Simulation summary

| formula | space group | case | functional | result |
|---|---|---|---|---|
| Pd2AuSi4 | R-3m | Al substituting for Si (7-fold site), 1 in 28 | r2SCAN+SOC | density of states within about 0.4 eV of the Fermi level 0.298 states/eV per atom |
| TiWN₂ | P3m1 | - | PBEsol+SOC | density of states within about 0.4 eV of the Fermi level 0.590 states/eV per atom |
| Ta₄SiSe₈ | F-43m | bismuth-for-silicon substitution (BiSi), 1 out of 4 | PBEsol | density of states within about 0.4 eV of the Fermi level 0.549 states/eV per atom |
| Cr2WPt | Ama2 | - | optB86b-vdW | density of states within about 0.4 eV of the Fermi level 1.172 states/eV per atom; spin polarisation near the Fermi level -3.75 %; largest spin moment on one atom 0.829 μB |
| Sr3CaAl8 | P3m1 | Na substituting for Sr (next to 12 Al and 4 Sr), 1 in 9 | WC | density of states within about 0.4 eV of the Fermi level 0.485 states/eV per atom |
| titanium ditelluride | P6₃mc | - | r2SCAN+D3(BJ)-ATM | density of states within about 0.4 eV of the Fermi level 0.432 states/eV per atom |
| Ta₂PdSe₆ | C2/m | hafnium-for-tantalum substitution (HfTa), 1 out of 6 | rev-vdW-DF2 | density of states within about 0.4 eV of the Fermi level 0.256 states/eV per atom |
| WVS₂Se₂ | Pm | - | rVV10 | density of states within about 0.4 eV of the Fermi level 0.277 states/eV per atom; spin polarisation near the Fermi level -34.69 %; largest spin moment on one atom 0.806 μB |
| Zr₅InPb₃ | P6₃/mcm | sodium-for-zirconium substitution (NaZr) (7-fold site), 1 out of 20 | TM | density of states within about 0.4 eV of the Fermi level 0.723 states/eV per atom |
| hexagonal Laves phase ZrV₂ | - | - | r²SCAN | density of states within about 0.4 eV of the Fermi level 1.651 states/eV per atom |
| Zr₁₀Ga₃Bi₃ | P-62m | - | r²SCAN | density of states within about 0.4 eV of the Fermi level 0.585 states/eV per atom |
| Sc₈Si₄CN | Cmmm | - | PBEsol | density of states within about 0.4 eV of the Fermi level 0.534 states/eV per atom; energy of mixing from Sc4Si2N and Sc4Si2C in the I4/mmm structure -1.181 meV/atom |
| alpha-iron disilicide | - | rhenium-for-silicon substitution (ReSi), 1 out of 16 | mBEEF | density of states within about 0.4 eV of the Fermi level 0.354 states/eV per atom |
| YScPt₂ | P2₁/m | - | r2SCAN+rVV10 | density of states within about 0.4 eV of the Fermi level 0.502 states/eV per atom |
| MgPtCu₄ | F-43m | neutral copper-on-magnesium antisite defect (CuMg), 24-atom supercell | r²SCAN | density of states within about 0.4 eV of the Fermi level 0.344 states/eV per atom |
| NbW₃S₆Se₂ | P-6m2 | neutral missing tungsten atom (VW) (site 2 of 2), 36-atom supercell | rev-vdW-DF2 | density of states within about 0.4 eV of the Fermi level 0.310 states/eV per atom |